Simulation summary

- Ag₄Cu₄ZnCd₃ (Pmm2): optB88-vdW density of states within about 0.4 eV of the Fermi level 0.331 states/eV per atom
- TiWSn₄ (Fdd2): WC density of states within about 0.4 eV of the Fermi level 0.574 states/eV per atom
- YPtCu4 (F-43m): LDA density of states within about 0.4 eV of the Fermi level 0.482 states/eV per atom
- YCoGa₅ (P4/mmm), neutral Ga vacancy defect (12-fold site), 28-atom cell: PBE density of states within about 0.4 eV of the Fermi level 0.393 states/eV per atom
- Ru2Cl3Br3 (Amm2), Pb substituting for Ru, 1 in 8: r2SCAN (remark: doubtful) density of states within about 0.4 eV of the Fermi level 0.685 states/eV per atom
- ordered Ta₀.₅Nb₀.₅P (Imm2): PBE density of states within about 0.4 eV of the Fermi level 0.245 states/eV per atom
- CoNiSi₄ (P4/nmm): LDA density of states within about 0.4 eV of the Fermi level 0.195 states/eV per atom
- PbSi₄CGe₄ (Imm2), Sb on the Ge site (site 1 of 4), 5% Sb: PBE density of states within about 0.4 eV of the Fermi level 0.204 states/eV per atom